Calculated properties

With optB86b-vdW, we obtain for hexagonal Ti5Si3 a spin magnetic moment μS on the titanium atom of 0.00 μB.
Calculations on PbF2 (Fm-3m, cubic) with vdW-DF3-opt2 yield a TO phonon wavenumber at the Brillouin zone centre of 114 cm-1. In experiments on it, the zone-centre TO phonon is 106 cm⁻¹ (fluorite, 298 K).